First-principles data

formula	symmetry	system	method	remark	result
monoclinic Ag2In2Se3Te	C2, monoclinic	point defect Zn_In, 1 out of 8	DFT-r2SCAN	-	calculated widest gap near the Fermi level 0.505 eV; calculated gap between filled and empty levels 0.000 eV
rhombohedral F6RhY	R-3, rhombohedral	point defect Pb_Rh, 1 out of 4	r2SCAN0	doubtful	calculated widest gap near the Fermi level 2.247 eV
monoclinic AsB6P3Sb2	Cm, monoclinic	-	AM05	-	calculated widest gap near the Fermi level 0.548 eV; calculated gap between filled and empty levels 0.548 eV
rhombohedral BiBr6KNa2	R3, rhombohedral	-	DFT-HSE06	-	calculated widest gap near the Fermi level 4.523 eV; calculated gap between filled and empty levels 4.523 eV
BaO8Cl2	Fddd	F substituting for O (2-fold site), 1 in 32	DFT-HSE06	-	calculated widest gap near the Fermi level 4.611 eV; calculated gap between filled and empty levels 2.650 eV; net spin moment of the cell 1 μB; largest spin moment on one atom 0.296 μB
GaAl4As2Sb3	P1	-	DFT-HSE06	-	calculated widest gap near the Fermi level 1.351 eV; calculated gap between filled and empty levels 1.351 eV
rhombohedral CuHf2InO6	R3, rhombohedral	point defect In_Hf^0 (site 1 of 2), 40-atom supercell	RS-DDH	-	calculated widest gap near the Fermi level 2.111 eV; calculated gap between filled and empty levels 0.544 eV; largest spin moment on one atom 0.284 μB
GeSi2	Amm2	-	HISS	-	calculated widest gap near the Fermi level 1.120 eV; calculated gap between filled and empty levels 1.120 eV
PbHgZn2Te4	Pmm2	neutral Zn vacancy, 32-atom cell	HISS	-	calculated widest gap near the Fermi level 1.259 eV
rhombohedral Br6Pb2Sn	R-3m, rhombohedral	point defect Ge_Sn, 1 out of 4	DFT-HSE06	-	calculated widest gap near the Fermi level 2.897 eV; calculated gap between filled and empty levels 2.897 eV
Zn2Si2PAs3	C2	-	DFT-PBEsol	-	calculated widest gap near the Fermi level 1.014 eV; calculated gap between filled and empty levels 1.014 eV
tetragonal AgIn3P2Te2	P-4m2, tetragonal	point defect Sb_In (next to 2 P and 2 Te), 1 out of 12	PBE0	-	calculated widest gap near the Fermi level 0.799 eV; calculated gap between filled and empty levels 0.799 eV